At the r2SCAN level, amorphous InGaSnO with metal composition In:Ga:Sn = 1:1:1 in atomic ratio (remark: a learned potential made the glass; not checked against measurements) shows a share of Sn atoms that are 4-coordinate of 1 %, a share of Sn atoms that are 5-coordinate of 25 % and a share of Sn atoms that are 6-coordinate of 74 %.